When Sb on Si's site in WSi2 (space group I4/mmm) is calculated with r2SCAN, the QTAIM atomic charge q(Sb) is -0.04 e, the Sb site moment, m(Sb) is 0 Bohr magnetons, the relaxation volume is 9.5 Å^3, the shortest Sb-W interatomic distance is 2.65 Å and the shortest Sb-Si interatomic distance is 2.69 Å. When an ordered monolayer of the alcohol C10H5F17O (R-OH → RO* + ½ H2, R = 1H,1H,2H,2H-perfluorodecyl) on bare Au(111) is calculated with rev-vdW-DF2 (remark: not checked against measurements; without the herringbone reconstruction; a small difference, which magnifies errors), the differential reaction energy per molecule from 2.29 to 2.75 molecules/nm² (negative = favorable) is 0.2 eV and the differential reaction energy per molecule from 2.75 to 3.43 molecules/nm² (negative = favorable) is 0.2 eV. When a surface Ga atom (bonded to 4 O, and to F of the adsorbate; 1.9 Å below the adsorbate-free surface's top heavy atom) beside reacted HF (split into F (on Ga) and H2O (with OH from the slab, with no bond to the surface)) on hydroxylated β-Ga₂O₃(010) surface with 5.8 terminal and 5.8 bridging OH groups per nm² (adsorption density 0.73 nm⁻²) is calculated with HSE06 ΔSCF on r2SCAN+rVV10 geometries (remark: its lab check passed, but had no case like this; its calibration, in a metal, may not carry over; other products may be lower), the Ga 2p3/2 core ionization energy (relative to the vacuum level of the surface with no adsorbate, calibrated using one experimental peak) is 1123.03 eV. When NH₃ adsorbed on Rh(111) precovered with hexafluoroacetylacetonate at 1.3 per nm² (1.57 nm² cell, hfac: hexafluoroacetylacetonate) is calculated with RPBE//rev-vdW-DF2 (remark: the same calculation in rev-vdW-DF2 missed its lab check on clean surfaces; the clean surface's cell may differ in width), the weakening of adsorption relative to the clean surface (positive if weaker) is -0.40 eV. When t-phase HfO₂ (P42/nmc) with 6.25% Mg (cation-site basis) and 3.12% compensating O vacancies (O-site basis) (epitaxially strained to the (001) plane of the polar phase at -2% biaxial strain, in its own lowest-energy orientation, single Hf₃₀Mg₂O₆₂ SQS) is calculated with r2SCAN (remark: not checked against measurements; the tetragonal cell is distorted, and is tetragonal only on average), the one third of the trace of the optical dielectric tensor is 4.60. When the reaction H2O* + O* → 2 OH* on Si/Ti-terminated Ti5Si3(0001) is calculated with rev-vdW-DF2 (remark: this method missed its lab check; the program warned about an electronic state; an adsorbed atom has sunk below the surface; the barrier may be too low, as DFT didn't follow the whole path), the activation barrier with respect to the separately adsorbed reactants is 0.90 eV. We ran PBEsol on Hf atom migration along the coincidence-matched Rh(111)/TiN(111) heterointerface with Ti-terminated TiN (16:13 surface unit cells, twist angle 13.9°, in-plane strain in TiN of -0.4% and -0.4%) (remark: the same calculation in r2SCAN missed its lab check; an idealized interface; metastable, as the host can rebuild around the defect) and found that its segregation energy referenced to the solute's lowest-energy site in bulk Rh (negative values favor segregation) is 0.00 eV. We ran rev-vdW-DF2 on HI(ads) on PF₃-precovered Mo(110) with a PF₃ areal density of 3.6 × 10^14 cm⁻² (slab area 1.12 × 10⁻¹⁴ cm² per cell) (remark: this method missed its lab check on clean surfaces) and found that its adsorption energy E_ads (negative = bound) is -1.05 eV. When the aqueous cleavage of the Si-N bond of SiH(OH)2-NHSiH3 (a cluster model of silicon nitride) by HO2⁻ (keeping its O-O bond) (3 further explicit waters, etchant at 1 mol/L, associative path) is calculated with B3LYP-D4/C-PCM (remark: this method missed its lab check; ωB97M-V's Si-N barriers are far below those from measured etch rates), the free-energy increase ΔG at 25 °C between the two states identified by ωB97M-V as setting the barrier is 51.6 kJ mol⁻¹. We ran PBEsol on HSE06 geometries on a defect pair of a Ca-for-Zr substitution and a Cl-for-O substitution (Ca_Zr–Cl_O) in monoclinic zirconia (space group P2₁/c) (charge -2, spin 1/2, on the O site with 3 Zr at a mean 2.09 Å, about C1 symmetry, nucleus: Ca with 6 O at 2.21 to 2.45 Å and 1 Cl at 2.66 Å, part of the defect, 3.63 Å from the atom with the most spin) and found that its CQ(⁴³Ca) is -2.61 MHz and its spin-up minus spin-down electron count in the atom's Voronoi cell is 0.001 electrons. When t-phase HfO₂ (P42/nmc) doped with 12.5% La (cation-site basis) and 6.25% F (anion-site basis) (fully relaxed, single Hf₂₈La₄O₆₀F₄ SQS) is calculated with r2SCAN+rVV10 (remark: the tetragonal cell is distorted, and is tetragonal only on average), the Bader charge of Hf (average) is 2.74 e. When a defect pair of a Cl-for-O substitution and a La-for-Al substitution (Cl_O–La_Al) in α-alumina (charge 0, spin 1/2, about C1 symmetry, nucleus: Cl with 3 Al at 2.13 to 2.25 Å and 1 La at 2.61 Å, part of the defect, 2.61 Å from the atom with the most spin) is calculated with HSE06 (remark: this charge is never the stable one; the isotropic part lacks core polarization; in a test radical the isotropic part was over 25% off the all-electron value), the smallest-magnitude principal value of the ³⁵Cl hyperfine tensor is -1.10 MHz, the intermediate-magnitude principal value of the ³⁵Cl hyperfine tensor is -1.93 MHz and the largest-magnitude principal value of the ³⁵Cl hyperfine tensor is -3.43 MHz. When (V_N + H) near the interface of polar-oriented Al₀.₂₅Ga₀.₇₅N with overlying Si₃N₄ (N-face (0001̄) Al₀.₂₅Ga₀.₇₅N/a-Si₃N₄ interface 2, 1.4 Å into the Si₃N₄) is calculated with HSE06 (remark: one site in one model), the total spin magnetisation in charge state +1 is 1 Bohr magnetons, the minimum bond length at the H atom (H–Si bond), charge state +1 is 1.511 Å, the intrinsic atomic orbital (IAO) partial charge of H in charge state +1 is -0.13 e and the largest Hirshfeld atomic magnetic moment, on Si, in charge state +1 is 0.35 Bohr magnetons. When an In atom (bonded to 5 O; 3.72 Å from the defect) at an O vacancy (charge +2; the missing O was bonded to 3 In; nearest metals In at 2.0 Å, In at 2.1 Å, In at 2.2 Å, In at 3.4 Å and In at 3.6 Å) in amorphous-phase In₂O₃ is calculated with HSE06 on r2SCAN geometries (remark: such values missed their lab check, which had only other elements; a learned potential made the glass), the C_Q(¹¹⁵In) is -118 MHz. We ran r2SCAN+rVV10 on polar orthorhombic (Pca21) ZrO2 with Zn on 3.12% of the cation sites and compensating vacancies on 1.56% of the O sites ((111) film at 0% biaxial strain, one quasi-random Zr31ZnO63 cell, uniform polarization reversal with oxygen crossing the cation planes, through Pbcm) and found that its transition-state cell volume normalized per cation site is 33.38 Å^3 and its calculated energy band gap (at the transition state) is 3.7 eV. When an ordered monolayer of the thiol C12H26S (R-SH → RS* + ½ H2, R = dodecyl) on (111) face of bare aluminum (2-molecule cell, 4.15 molecules/nm²) is calculated with optB88-vdW on rev-vdW-DF2 geometries (remark: not checked against measurements; a thicker slab binds a little more weakly), the reaction energy per molecule relative to the uncoated surface and gas-phase molecules (negative = favorable) is -2.59 eV. We ran LDA on SnSSe on SnS₂ with the S plane at the interface (S-Sn-Se upward), midway between AbC AcB and AbC BaC stacking (stacking listed bottom to top, anions in uppercase, layers strained to a common in-plane lattice constant) (remark: not checked against measurements) and found that its total energy minus that of the AbC AcB-stacked structure is 20.65 meV per unit cell, its interlayer separation measured between the facing planes of atoms is 2.910 Å and its potential step (top vacuum minus bottom vacuum) is 289.7 mV. We ran G0W0@ωB97X-D3(BJ)//ωB97X-D3(BJ) on gaseous GeH2F2 (name: difluorogermane) and found that its EB of occupied level 1 (numbered from the HOMO, degenerate levels grouped) is 13.2 eV, its EB of occupied level 2 (numbered from the HOMO, degenerate levels grouped) is 14.7 eV, its EB of occupied level 3 (numbered from the HOMO, degenerate levels grouped) is 14.8 eV, its EB of occupied level 4 (numbered from the HOMO, degenerate levels grouped) is 15.1 eV, its EB of occupied level 5 (numbered from the HOMO, degenerate levels grouped) is 16.2 eV and its EB of occupied level 6 (numbered from the HOMO, degenerate levels grouped) is 16.2 eV. We ran r2SCAN+rVV10 on the band of the antisymmetric C-H stretch of CH3 bonded to Si (6 modes per cell) at the reacting site after the step SiMe3(NMe2) → SiMe3* + NMe2* on bare α-quartz SiO₂(0001) reconstructed with surface Si-O-Si bridges (computational cell 1.4 nm² in area) (remark: such values missed their lab check in r2SCAN+rVV10; the product may have lower forms) and found that its lowest harmonic frequency in the band is 3093 1/cm, its position of the band's highest-lying mode in the harmonic approximation is 3139 1/cm, its band position in the harmonic approximation with the electric vector perpendicular to the surface is 3100 1/cm and its ν̃_harm for in-plane polarised light is 3109 1/cm. We ran r2SCAN+rVV10//rev-vdW-DF2 on Zr(C₂H₅)F₃(ads) → ZrF₃(ads) + C₂H₅(ads) on Al-terminated ZrAl3-type ZrAl₃(110) (remark: this method puts whole depositions too far uphill) and found that its reaction energy with each species adsorbed separately is 0.65 eV. When interstitial hydrogen in amorphous indium tin oxide (In:Sn = 1:1) is calculated with HISS (remark: a learned potential made the glass; not checked against measurements), the standard deviation over sites of the (+1/-1) transition level (only hydride configurations counted for charge -1) is 0.15 eV. When an N atom (bonded to 2 C and Hf, and to Si of the surface; one of 2 alike) of intact adsorbed Hf(NEtMe)4 on clean (100) surface of silicon with p(2×2) ordering of buckled dimers (adsorption density 0.42 nm⁻²) is calculated with r2SCAN on r2SCAN+rVV10 geometries, the net Bader charge of the nitrogen atom in the ground state is -1.49 e, the N Bader charge (core-hole state, incl. hole charge) is -1.32 e and the adsorbate Bader electron gain in the core-hole state (overstates charge transfer) is 0.25. We ran HSE06 on r2SCAN geometries on Li interstitial at the Ga core of the perfect 60° dislocation in GaAs (gallium arsenide) (space group F4̄3m) (Burgers vector 1/2⟨110⟩, line along ⟨110⟩, glide plane (111), core structure: glide set, with a 5/7 ring and a single period, one defect per 16.0 Å of line) (remark: the same calculation in r2SCAN missed its lab check in Si; includes the potential of a charged line, which depends on the cell) and found that its defect–dislocation binding energy at EF = EV + 0.17 eV, positive for attraction is 0.03 eV and its defect–dislocation binding energy at EF = EV + 1.08 eV, positive for attraction is 0.58 eV. We ran LAK on r2SCAN geometries on an O atom (of a hydroxyl; neighbours Ga at 1.88 Å (which has 4 O), Zn at 2.07 Å (4 O); H at 0.969 Å; 0.97 Å from the defect) at interstitial H (charge -1; as a hydroxyl; nearest metals Ga at 2.4 Å, Zn at 2.6 Å, In at 3.0 Å, Ga at 3.1 Å and Ga at 3.5 Å) in a-InGaZnO (In:Ga:Zn = 1:2:1) (remark: such values missed their lab check; a learned potential made the glass; it may ionize in a larger cell; metals trap two of the electrons, and in HSE06 such forms are almost never as stable as charge +1; the sign means little, as η is near 1) and found that its NQCC C_Q for ¹⁷O is -7.01 MHz and its EFG tensor asymmetry is 0.77. We ran HSE06 on r2SCAN geometries on a Zn atom (bonded to 5 O; 2.68 Å from the defect) at an O vacancy (charge +2; the missing O was bonded to 2 In and 2 Zn; nearest metals In at 2.4 Å, In at 2.7 Å, Zn at 2.7 Å, Zn at 2.7 Å and Zn at 2.7 Å) in amorphous In-Zn oxide (In:Zn = 1:1) (remark: such values missed their lab check; a learned potential made the glass) and found that its ⁶⁷Zn C_Q is 18.7 MHz. When a free-standing 0.84 nm thick (100) film of PdSi (space group Pnma) (12 atomic layers, both faces Si-terminated and cut 0.97 Å above the next Pd layer, 300 K, current along [010]) is calculated with r2SCAN (remark: not checked against measurements), the ballistic-limit G/W (chemical potential shift Δμ = -0.2 eV) is 5.91 G₀/nm, the ballistic-limit G/W (chemical potential shift Δμ = -0.1 eV) is 5.35 G₀/nm, the ballistic-limit G/W (chemical potential shift Δμ = +0.1 eV) is 5.25 G₀/nm and the ballistic-limit G/W (chemical potential shift Δμ = +0.2 eV) is 5.18 G₀/nm. We ran HSE06 + transition-state theory with a kT/h prefactor on an O vacancy near the SiO₂ interface on the polar faces of 4H-SiC (model 3) (0.7 Å into the amorphous SiO2 from interface 1, the Si face, (0001), of 4H-SiC against SiO2, total charge 0, reaction: among the atoms of Si-Si + H2, a step that breaks H-H and forms Si-H and Si-H) (remark: one path at one site in one model; a more direct path may be much lower; not checked against measurements) and found that its log10(k_forward [s⁻¹]), ZPE included, at 125 °C is -3.5, its log10(k_forward [s⁻¹]), ZPE included, at 400 °C is 3.4, its log10 k_−1 (k_−1 in s⁻¹, reverse step, ZPE-corrected) at 125 °C is -27.3 and its log10 k_−1 (k_−1 in s⁻¹, reverse step, ZPE-corrected) at 400 °C is -10.6. When a Cr-for-B substitution (Cr_B) in c-boron nitride (charge -1, spin 2, about Cs symmetry, nucleus: B with 4 N at 1.50 to 1.58 Å, 2.61 Å from the atom with the most spin) is calculated with DD-PBE0 on HSE06 geometries, the ¹¹B isotropic HFCC is 4.14 MHz, the b(¹¹B) (A∥ = a + 2b) is 1.14 MHz, the ¹¹B quadrupolar coupling constant CQ is -0.52 MHz and the spin-up minus spin-down electron count in the atom's Voronoi cell is 0.027 electrons. When O-site C near the a-SiO₂/a-InGaZnO₄ interface (2.5 Å into the a-InGaZnO₄ from interface 2) is calculated with HISS (remark: one site in one model; a metastable level in HSE06; includes a wider rearrangement of the stack; an unsure charge correction; its depth differs with its charge; the same calculation in HSE06 missed its lab check), the Et − Ev (+3/+2), a-InGaZnO₄ is 2.22 eV. When AuAl₂ (purple plague) (space group Fm3̄m) (cubic fluorite, shear plane (001), shear direction [110], all other σij = 0) is calculated with r2SCAN (remark: this method missed its lab check; in r2SCAN an instability sets in before the peak), the theoretical strength in shear τth (first local maximum of the Cauchy stress) is 12.4 GPa and the ideal-strength-to-shear-modulus ratio is 0.228. We ran HSE06 on r2SCAN geometries on an O atom (bonded to 1 In and 2 Ga at 1.81 to 2.20 Å) in a-InGaZnO (In:Ga:Zn = 1:4:1) (quenched structure 4, no defects) (remark: such values missed their lab check; a learned potential made the glass; the sign means little, as η is near 1) and found that its NQCC C_Q for ¹⁷O is -4.98 MHz. When the ligand transfer F* + GeCl4 → Cl* + GeFCl3, which hands Cl to a top In atom (originally bonded to 6 F) on (011̄2) InF₃ surface (periodic surface cell, 1.17 nm² in area) is calculated with ωB97M-V//r2SCAN+rVV10 (remark: r2SCAN+rVV10 missed its lab check on barriers; a more strongly bound state lies off this path), the largest cumulative energy rise from any state to a later one on the reaction and desorption pathway is 0.37 eV.